formula & symmetry & functional & calculated bandgap [eV] & experimental value \\
\hline
SiO2 & Pm-3m & HSE06 & 7.37 & SiO2 (amorphous, fused silica): band gap 9.0 eV (298 K) \\